Within DFT-r2SCAN, Ti6Mn5Rh [Immm] is found to have a net spin moment of 0.28 μB per atom.